Calculations on a surface Hf atom (bonded to 6 O; 0.8 Å below the adsorbate-free surface's top heavy atom) beside intact adsorbed H2O2 on bare monoclinic HfO2(001) (coverage 0.95 per nm²) with PBEsol ΔSCF on r2SCAN+rVV10 geometries (remark: its lab check passed, but had no case like this; the surface is metastable, as it has a lower form; its calibration, in a metal, may not carry over; at best metastable, as a reacted form is lower; a bond of the surface opens; less sure for a transition metal in a compound) yield a Hf 4f7/2 binding energy (referenced to the vacuum level of the adsorbate-free surface, calibrated to one measured line) of 21.69 eV. With optB88-vdW//rev-vdW-DF2, we obtain for the reaction Co(CH3C(O)CC(CH3)O)(acac)* → Co(acac)* + CH3C(O)CC(CH3)O* on Co/Si-terminated CoSi2(110) (acac: acetylacetonate) (remark: the same calculation in rev-vdW-DF2 missed its lab check; the barrier may be too low, as DFT didn't follow the whole path; the barrier may be far too high, as the path may not begin at the reactant's lowest pose) a transition-state energy relative to the adsorbed reactant of 0.53 eV. With LDA + Landauer transport, we obtain for Al-site Co in the Σ5 (210)/[001] symmetric tilt GB of NiAl with the CsCl structure (solute concentration per unit boundary area: 5.45 nm⁻²) (remark: the same calculation in r2SCAN missed its lab check on pure metals' clean boundaries; what a magnetic solute adds depends strongly on the functional; may not be converged) an excess specific resistance relative to the clean boundary of 0.421 fΩ m², a resistance–area product (RA) of 1.19 fΩ m², an average electron reflection coefficient of 55.0 % and a Landauer G/A of 0.4605 ×10¹⁵ S/m². Calculations on the reaction Rh(C2H4)2(Cp)* → Rh(C2H4)2* + (Cp)* on Rh(111) precovered with 5.1 O per nm² (1.57 nm² of surface per periodic cell) with harmonic transition-state theory on RPBE//rev-vdW-DF2 (remark: any barrier to entering the layer is left out; only an estimate, as no saddle converged; may be too fast, as any rise to the separated fragments isn't counted) yield a common logarithm of the reaction probability per surface collision from the gas phase at 300 °C, layer blocking not included of -18.2. With r2SCAN+rVV10, we obtain for the reaction Si-F + H2S → Si-SH + HF of one molecule with one Si-F bond in 7 at.% F-doped silica glass (SiOF) modeled as Si$_{36}$F$_{8}$O$_{68}$ (at one 1.58 Å bond picked for a low transition state, with the attacked Si bonded to 1 F and 3 O, and the leaving F to 1 Si, in the product) (remark: the glass is a bond-switching model) a Si···S separation of the attacked centre and the guest molecule's S of 2.11 Å. With rev-vdW-DF2, we obtain for a bilayer of H-WSeTe (Se-W-Te from the bottom) in AbA BaB stacking (stacking listed bottom to top, anions in uppercase) (remark: not checked against measurements; sensitive to the choice of valence shells) a perpendicular distance between facing atomic planes of neighbouring layers of 3.286 Å. Calculations on substitutional Br (BrSi) in silicon (Si) (+2 charge state with 1 unpaired e⁻, excluding scattering by free carriers) with PBEsol (partly with r2SCAN force constants) + T-matrix and Boltzmann transport (remark: the same calculation in r2SCAN missed its lab check on dopants that give free carriers; leaves out scattering by the defect's spin or reorientation; from a small supercell, whose images affect the defect strongly) yield a phonon thermal conductivity at room temperature and a defect density of 1 × 10¹⁷ cm⁻³ of 131 W/m-K, a phonon thermal conductivity at room temperature and a defect density of 1 × 10¹⁸ cm⁻³ of 125 W/m-K, a κ$_{L}$ at room temperature with 1 × 10¹⁹ defects/cm³ of 99.9 W/m-K and a lattice heat conductivity for 1 × 10²⁰ defects per cubic centimetre at room temperature of 53.1 W/m-K. Calculations on a near-interface Si dangling bond with three C back-bonds at Al$_{2}$O$_{3}$/4H-SiC(0001) (0.9 Å into the 4H-SiC from interface 1, the Si face, (0001), of 4H-SiC against Al2O3, total charge +1, reaction: Si-H → bare Si + H in a nearby bond) with r²SCAN (remark: one path at one site in one model; the end is hardly a minimum; the same calculation in HSE06 missed its lab check) yield an E$_{a}$,rev of 0.02 eV. With r2SCAN-D4//ωB97X-D3(BJ), we obtain for the gas-phase abstraction Rh(EtCp)(chd) + OH → Rh(cyclo[CH2CHCHCHCHCH])(EtCp) + H2O (chd: 1,3-cyclohexadiene) (remark: the same calculation in ωB97M-V missed its lab check on transition metals' reaction enthalpies) a heat of reaction ΔH at 298 K of -146.3 kJ/mol. With HISS, we obtain for O vacancy near the amorphous La$_{2}$O$_{3}$/amorphous SiO$_{2}$ interface (site in the amorphous La$_{2}$O$_{3}$ film, 4.9 Å off interface 1, CN = 4 (La)) (remark: one site in one model; includes a wider rearrangement of the stack; not converged with the cell's size; a lower structure may be missing; the same calculation in HSE06 missed its lab check) an effective correlation energy U_eff at charge state +1 of 0.23 eV. Calculations on the C–Ge complex (CO–GeAl) in α-aluminum oxide (charge +1, spin 1, about C1 symmetry, nucleus: C with 1 Ge at 1.86 Å and 3 Al at 1.98 to 2.19 Å, part of the defect and with the most spin) with HSE06 yield a ¹³C isotropic hyperfine parameter a$_{iso}$ of 31.6 MHz, a dipolar part of the ¹³C hyperfine interaction, (A∥ − A$_{iso}$)/2 of -35.4 MHz, a ∫(ρ↑ − ρ↓) dV over the atom's Voronoi cell of 1.442 electrons, a l = 0 projected spin population in the atom's PAW sphere of 0.036 electrons and a local p-channel spin population (PAW-sphere projection) of 0.774 electrons. Calculations on Hf-site Rh (RhHf) in ordered Hf$_{0.5}$Zr$_{0.5}$O$_{2}$ (Pc) (spin state with total moment 0 μB for defect charge -3 and 1 μB for defect charge -4, metastable form of the defect at charge -3) with HISS (remark: it has rearranged away from the named sites; a lower electronic state was found; one charge is never the lowest (negative U); the host also self-traps holes; such values missed their lab check) yield a photon energy of vertical emission on hole capture at charge -4, if radiative of 3.90 eV.